formula	symmetry	case	theory	remark	result
cubic AgCu4Y	F-43m	in the unit cell of YPd4Ag	GGA-PBEsol	-	lowest optical-branch frequency at the BZ center (negative for an imaginary mode) 68.10 1/cm; electron-phonon mass enhancement parameter λ 0.490; electronic MFP λ_e (T = 300 K) 4.660 nm
monoclinic Sn2CaBaTe4	P2/m	-	GGA-PBEsol	-	lowest optical-branch frequency at the BZ center (negative for an imaginary mode) 38.55 1/cm
cubic AuBiF6	Fm-3m	-	MACE-MPA-0 (machine-learned potential)	-	lowest optical-branch frequency at the BZ center (negative for an imaginary mode) 45.85 1/cm
hexagonal Ti2Si3	P63/mmc	-	HSE	-	lowest optical-branch frequency at the BZ center (negative for an imaginary mode) 118.2 1/cm
monoclinic Al3InP2Sb2	Cm	-	SevenNet-0 (machine-learned potential)	-	lowest optical-branch frequency at the BZ center (negative for an imaginary mode) 49.03 1/cm
orthorhombic FeCaSrBaO5	Imm2	pressurized to 2 GPa	r²SCAN	doubtful	lowest optical-branch frequency at the BZ center (negative for an imaginary mode) 86.08 1/cm
rhombohedral TiCdN2	R-3m	-	MACE-MPA-0 (machine-learned potential)	-	lowest optical-branch frequency at the BZ center (negative for an imaginary mode) -161.4 1/cm
tetragonal Na2KSbO4	I-42m	-	GGA-PBEsol	-	lowest optical-branch frequency at the BZ center (negative for an imaginary mode) 100.8 1/cm; average high-frequency dielectric constant 2.874; orientationally averaged refractive index in the long-wavelength limit 1.695; birefringence (n_e − n_o) 0.016